tetragonal FrInO2 (I-42d, No. 122), (110)-oriented surface, 20.2 Å film / r2SCAN meta-GGA / ionization potential 4.63 eV
orthorhombic Cs2AgCl3 (Pnma, No. 62), neutral hydrogen interstitial, 48-atom cell / HSEsol / theoretical widest gap near the Fermi level 1.690 eV / theoretical gap between filled and empty levels 1.690 eV / net spin moment of the cell 1 μB / largest spin moment on one atom 0.298 μB
tetragonal MgAl2O4 (I41/amd, No. 141), magnesium-site iron, 1 in 4 / HSE06 hybrid DFT / theoretical widest gap near the Fermi level 3.730 eV / theoretical gap between filled and empty levels 3.730 eV / net spin moment of the cell 4 μB / largest spin moment on one atom 3.627 μB
monoclinic TiMoS2Se2 (Pm, No. 6) / rVV10 / density of states within about 0.4 eV of the Fermi level 0.285 states/eV per atom
monoclinic ordered Bi2Se2Te0.5S0.5 (C2/m, No. 12) / r2SCAN+rVV10 / mean distance from Bi to its 6 nearest neighbours 2.990 Å
trigonal RbCdInCl6 (P312, No. 149), (11-20)-oriented surface, 10.0 Å film / r2SCAN meta-GGA / electron affinity 3.92 eV
rhombohedral Zr3O (R-3c, No. 167), oxygen-site chlorine, 1 in 8 / MS0 / density of states within about 0.4 eV of the Fermi level 0.588 states/eV per atom
CdZnSSe (R3m), neutral S vacancy (site 3 of 4), 48-atom cell, from the pure elements / MACE-MPA-0 (machine-learned potential) / formation energy 2.32 eV
trigonal Ge2Bi2S5 (P-3m1, No. 164), two-dimensional structure, 1 layer / r2SCAN+rVV10 / cleavage energy 0.29 J/m²
rhombohedral KNa2BiBr6 (R3, No. 146), sodium-site lithium (site 2 of 2), 1 in 6 / DFT (PBEsol) / theoretical widest gap near the Fermi level 3.464 eV / theoretical gap between filled and empty levels 3.464 eV
tetragonal Hf2Nb2In (I4/mmm, No. 139), indium-site tin, 1 in 5 / DFT (PBEsol) / substitution energy -0.41 eV
1T-PdSe2, two-dimensional structure, 1 layer / r2SCAN+D3(BJ) / formation energy -0.18 eV per atom
orthorhombic MgZn2Te3 (C2221, No. 20) / DFT (PBEsol) / formation energy -0.53 eV per atom
tetragonal In4Sn (P4/nbm, No. 125), (001)-oriented surface, 13.1 Å film / DFT (PBEsol) / surface energy 0.48 J/m²
CrCuAl (P4/nmm), (101) surface, 8.3 Å film / r2SCAN meta-GGA / surface energy 2.41 J/m²
MoRh2Al (P4/mmm), (110) surface, 6.0 Å film / HSE06 hybrid DFT / work function 4.60 eV
trigonal ZrPtSe2Te2 (P3m1, No. 156), selenium-site arsenic (next to 3 Zr), 1 in 8 / TM / density of states within about 0.4 eV of the Fermi level 0.214 states/eV per atom
Au3Sn4 (C2/m), (100) surface, 3.8 Å film / WC / density of states within about 0.2 eV of the Fermi level 0.650 states/eV per atom
monoclinic SrPdPO5 (C2/c, No. 15), neutral lithium interstitial, 32-atom cell / DFT-LDA / density of states within about 0.4 eV of the Fermi level 0.220 states/eV per atom
rhombohedral ordered Ga0.375Al0.625Sb (R3m, No. 160) / HSE06 hybrid DFT / formation energy -0.27 eV per atom
SrLaAuGe (F-43m), (110) surface, 7.9 Å film / WC / density of states within about 0.2 eV of the Fermi level 0.266 states/eV per atom
orthorhombic BaSe3 (Cmcm, No. 63), (001)-oriented surface, 8.8 Å film / r2SCAN+D4 / surface energy 0.30 J/m²
La3Co3Bi (P63/m), (0001) surface, 8.5 Å film / HSE06 hybrid DFT / theoretical band gap 0.00 eV
rhombohedral Rh2ZnSn4 (R-3m, No. 166), zinc-site copper, 1 in 4 / HSE06 hybrid DFT / density of states within about 0.4 eV of the Fermi level 0.331 states/eV per atom
TaMoNiAl (F-43m), (110) surface, 10.8 Å film / r2SCAN meta-GGA / work function 4.47 eV
monoclinic CuTi2O5 (C2/c, No. 15) / HISS / theoretical widest gap near the Fermi level 4.487 eV / theoretical gap between filled and empty levels 4.487 eV / largest spin moment on one atom 0.800 μB
SrAlO3 (Pm-3m) / r2SCAN-L / volume 11.0 Å³ per atom
orthorhombic Fe3Ga2Si4 (Cmcm, No. 63) / r2SCAN meta-GGA / volume 12.3 Å³ per atom
In7GaSb8 (Pmm2), neutral Ga-on-Sb antisite (site 2 of 6), 32-atom cell, from the pure elements / r2SCAN+D3(BJ)-ATM (remark: doubtful) / formation energy 1.35 eV
oP10-CrB4, (001)-oriented surface, 4.2 Å film / r2SCAN+rVV10 / surface energy 3.53 J/m²
monoclinic H3CuZnO3Cl (P21/m, No. 11), neutral interstitial hydrogen, 36-atom cell, from the pure elements / SevenNet-l3i5 (machine-learned potential) / formation energy -0.19 eV
H4CuBO4Cl (P4/n), Ge substituting for B, 1 in 4 / r2SCAN meta-GGA / theoretical widest gap near the Fermi level 2.059 eV / theoretical gap between filled and empty levels 0.000 eV